Simulation summary

With transition-state theory on HSE06-D3(BJ)//r²SCAN+rVV10, we obtain for the reaction C4H10O3P* + H2 → BuPO3H2 + H* at a full inhibitor layer of butylphosphonic acid (bound by BuPO3H2 + H* → PC4H10O3* + H2; 5.1 per nm²) on 2×1-reconstructed Si(100) with both atoms of each dimer terminated by one H apiece (1.18 nm² periodic slab, gas held at 10 Pa) (remark: r2SCAN+rVV10 missed its lab check on layers' densities and losses; an upper limit; from a constrained structure, not a true saddle; with estimated vibrations) a log10 of the net rate per site in s⁻¹ at 150 °C, ignoring competing reactions of -28.8, a log10 of the net rate per site in s⁻¹ at 250 °C, ignoring competing reactions of -22.5, a log10 of the net rate per site in s⁻¹ at 350 °C, ignoring competing reactions of -18.3 and a log10 of the net rate per site in s⁻¹ at 450 °C, ignoring competing reactions of -15.2.

With ωB97M-V//r²SCAN+rVV10, we obtain for the reaction N-[C6H12BO2]* + HfCl4 → N-HfCl3* + [C6H12BO2]Cl at a full inhibitor layer of pinacolborane (bound by HBpin + H* → BC6H12O2* + H2; 1.7 per nm²), less one molecule per cell, on a-Si₃N₄ slab terminated by NH₂ (4.3 nm⁻²) and NH (4.3 nm⁻²) (in-plane cell area 1.16 nm²) (remark: not checked against measurements; its edge-sharing tetrahedra may be unusually reactive; one patch of a glass that a learned potential made; the slab has a lower form) a ΔETS (vs. separated reactants) of 0.04 eV, an activation barrier relative to the adsorbed state of 2.25 eV, a reaction energy to the adsorbed products, relative to the separated reactants of -0.68 eV and a reaction energy from the separated reactants to the separated products of 0.13 eV.